amorphous Si3N4 surface carrying 4.3 × 10¹⁴ NH2/cm² and 4.3 × 10¹⁴ NH/cm², band of the antisymmetric N-H stretch of hydrogen-bonded NH2 bonded to Si (one mode per cell) at the reacting site before the step N-H* + SiMe3(NMe2) → N-SiMe3* + HNMe2, computational cell 1.2 nm² in area; PBEsol (remark: one small patch, and a learned potential made the glass); mean length of the stretching bonds: 1.019 Å
α-cristobalite SiO2(101) with a single-silanol density of 4.9 nm⁻², band of the symmetric Si-C stretch of CH3 bonded to Si (mixed with the symmetric Si-O stretch of O bonded to two Si; one mode per cell) at the reacting site before the step O-SiMe3* + SiCl4 → O-SiCl3* + SiMe3Cl (earlier: SiMe3(NMe2) binds at O-H and loses NMe2 as HNMe2), computational cell 1.6 nm² in area; r²SCAN+rVV10; mean length of the stretching bonds: 1.860 Å; Cartesian force constant between the bond's two atoms (along the bond): 15.3 eV/Å²
bare molybdenum (110) substrate, band of the C-C stretch of CH3 bonded to C (mixed with the rock of CH3 bonded to C; O-C stretch of CH bonded to two C and O; the lower in wavenumber of 2 such; one mode per cell) at the reacting site after the step AlMe2(OiPr) → AlMe(OiPr)* + Me*, computational cell 1.1 nm² in area; rev-vdW-DF2 (remark: the product may have lower forms); mean length of the stretching bonds: 1.515 Å
bare ruthenium (0001) substrate, band of the Ta-N stretch of N bonded to two C and Ta (2 modes per cell) at the reacting site after the step Ta(NMe2)5 → Ta(NMe2)4* + NMe2*, computational cell 1.0 nm² in area; rev-vdW-DF2 (remark: the product may have lower forms); mean length of the stretching bonds: 2.091 Å
pristine AlN(10-10), band of the symmetric Si-C stretch of CH3 bonded to Si (mixed with the Al-N stretch of N bonded to three Al and Si; skeletal bend at Al bonded to four N; the higher in wavenumber of 2 such; one mode per cell) at the reacting site after the step SiMe3(NMe2) → SiMe3* + NMe2*, computational cell 0.9 nm² in area; r²SCAN+rVV10 (remark: the product may have lower forms); mean length of the stretching bonds: 1.867 Å; Cartesian force constant between the bond's two atoms (along the bond): 14.5 eV/Å²
hydroxylated (-111)-oriented monoclinic HfO2 surface with 2.3 × 10¹⁴ terminal and 2.3 × 10¹⁴ bridging OH per cm², band of the Hf-O stretch of OH bonded to Hf (mixed with the torsion of OH bonded to Hf; one mode per cell) at the reacting site before the step OH* + MeSO3H → O3SMe* + H2O, computational cell 1.3 nm² in area; r²SCAN+rVV10; mean length of the stretching bonds: 2.037 Å; Cartesian force constant between the bond's two atoms (along the bond): 12.6 eV/Å²; share of the named motion in the band: 75 %
OH-terminated Si(111) (one OH per surface Si atom), band of the Mo-O stretch of O bonded to Mo and Si (mixed with the Si-O stretch of O bonded to Mo and Si; bend of OH bonded to Si; one mode per cell) at the reacting site after the step O-H* + MoO2Cl2 → O-MoO2Cl* + HCl, computational cell 1.2 nm² in area; PBEsol (remark: an idealized termination; the product may have lower forms); mean length of the stretching bonds: 1.809 Å
bare Ge(100), with buckled dimers (p(2×2)), band of the Ge-Si stretch of Si bonded to three C and Ge (mixed with the motion of the slab's own bonds; one mode per cell) at the reacting site after the step SiMe3(NMe2) → SiMe3* + NMe2*, 1.3 nm² cell; PBEsol (remark: the product may have lower forms); mean length of the stretching bonds: 2.403 Å
bare iridium (111) substrate, band of the antisymmetric N-C stretch of CH3 bonded to N (mixed with the rock of CH3 bonded to N; the lower in wavenumber of 2 such; one mode per cell) at the reacting site after the step SiMe3* → SiMe2* + Me* (earlier: SiMe3(NMe2) dissociates at its bond to NMe2), computational cell 1.0 nm² in area; PBEsol (remark: the product may have lower forms); mean length of the stretching bonds: 1.463 Å
hydroxylated α-Al2O3(0001), with 15.3 bridging OH per nm², band of the O-H stretch of weakly hydrogen-bonded OH bonded to two Al (mixed with the O-H stretch of hydrogen-bonded OH bonded to two Al; one mode per cell) at the reacting site after the step O-H* + SiH2Cl2 → O-SiH2Cl* + HCl, 1.4 nm² cell; rev-vdW-DF2 (remark: the product may have lower forms); mean length of the stretching bonds: 0.972 Å
amorphous InGaZnO4 with a surface OH density of 6.9 nm⁻², band of the Al-O stretch of OH bonded to Al and In (one mode per cell) at the reacting site before the step O-AlCl2* + H2O → O-AlCl(OH)* + HCl (earlier: AlCl3 monomer binds at O-H and loses Cl as HCl), computational cell 1.2 nm² in area; rev-vdW-DF2 (remark: one small patch, and a learned potential made the glass); mean length of the stretching bonds: 1.801 Å